Calculated properties

formula	space group	theory	result
PtSi2	Pnnm	HSE06 hybrid DFT	computed band-gap energy 0.00 eV
ZnSiN2	R3m	mTASK	hole effective mass (harmonic mean over directions) 0.700 mₑ